Relaxed structures from a DFT study of these cases:
- bulk wurtzite Zn0.67Mg0.33O; ordered alloy with zigzag chains of the rarer cation, stress-free
- bulk rock-salt HfN; stress-free
- a shorted capacitor of wurtzite Zn0.67Mg0.33O (0001) between Hf-ended HfN(111) electrodes; 8 cation planes thick, ordered alloy with zigzag chains of the rarer cation, rock-salt HfN strained to fit the film, single domain

They can include metastable forms, forms that only their symmetry keeps from distorting, and reference structures, such as a clean host or a free molecule. Many lattices were held, and may come from another functional. Learned potentials proposed many of the starting structures, and made any amorphous part.

A periodic stack of film and electrode (12 Hf, 8 Mg, 9 N, 24 O and 16 Zn atoms), relaxed in r2SCAN+rVV10 with its third lattice vector free:
69
Lattice="5.6074 0 0 -2.8037 4.8578 0 0.8468 -1.6153 31.4578" pbc="T T T"
O 5.54 0.001 1.83
O 2.729 1.587 1.932
O -0.077 3.266 1.941
Mg 1.778 0.001 2.497
Zn 4.602 1.617 2.498
Zn 1.801 3.235 2.49
O 1.76 -0.003 4.481
O 4.591 1.605 4.481
O 1.788 3.243 4.475
Mg 5.509 -0.007 5.081
Zn 2.715 1.618 5.063
Zn -0.088 3.233 5.059
O 5.54 -0.005 7.041
O 2.738 1.615 7.062
O -0.065 3.232 7.06
Mg 1.796 -0.007 7.617
Zn 4.612 1.607 7.656
Zn 1.808 3.24 7.656
O 1.761 -0.003 9.573
O 4.623 1.59 9.66
O 1.821 3.265 9.659
Zn 2.72 1.589 10.156
Zn -0.079 3.264 10.156
Mg 5.566 -0.001 10.31
O 2.701 1.561 12.139
O -0.101 3.313 12.137
O -0.011 0.008 12.343
Zn 4.572 1.699 12.657
Zn 1.769 3.176 12.659
Mg 1.879 0.008 12.98
O 4.453 1.707 14.61
O 1.644 3.182 14.613
O 1.708 0.016 15.042
Mg 5.328 0.015 14.97
Zn 2.72 1.837 15.598
Zn -0.084 3.054 15.605
Mg 1.625 0.018 17.282
Zn 4.463 1.406 17.4
Zn 1.681 3.525 17.405
O 1.647 0.034 19.311
O 4.437 1.657 19.401
O 1.639 3.265 19.408
Hf 5.394 0.036 20.512
Hf 2.567 1.639 20.501
Hf -0.241 3.278 20.504
N 3.514 0.024 21.7
N 0.706 1.664 21.701
N 3.5 3.261 21.702
Hf 1.637 0.035 23.005
Hf 4.44 1.652 23.008
Hf 1.639 3.268 23.03
N 5.373 0.02 24.32
N 2.575 1.653 24.325
N -0.226 3.264 24.317
Hf 3.494 0.035 25.602
Hf 0.7 1.619 25.6
Hf 3.53 3.272 25.597
N 1.631 0.026 26.936
N 4.438 1.634 26.932
N 1.658 3.261 26.924
Hf -0.235 3.26 28.132
Hf 5.39 0.034 28.178
Hf 2.578 1.621 28.171
O 3.513 -0.024 29.177
O 0.709 1.685 29.178
O 3.514 3.255 29.266
Mg 3.231 3.247 31.322
Zn 3.776 0.577 31.446
Zn 0.942 1.072 31.448
